First-principles data

Task: estimate the HSE06 + SOC result for hole-type charge carriers in rhombohedral Mg3N2 (R-3c, #167).
Answer: peak thermoelectric power factor per relaxation time at room temperature 15 ×10¹⁰ W/(m K² s), peak thermoelectric power factor per relaxation time at 600 K 37 ×10¹⁰ W/(m K² s) and peak thermoelectric power factor per relaxation time at 900 K 51 ×10¹⁰ W/(m K² s)